Formula & Case & Method & Remark & Trap level E$_t$(+2/+1) referenced to E$_V$ of orthorhombic Hf$_{0.5}$Zr$_{0.5}$O$_2$ [eV] & Trap level E$_t$(+1/0) referenced to E$_V$ of orthorhombic Hf$_{0.5}$Zr$_{0.5}$O$_2$ [eV] \\
\hline
an O vacancy near the interface of orthorhombic Hf0.5Zr0.5O2(100) on amorphous SiO2 & 5.7 Å into the amorphous SiO2 from interface 1 & HISS & one site in one model; a metastable level in HSE06; includes a wider rearrangement of the stack; the same calculation in HSE06 missed its lab check & 3.97 & 3.64 \\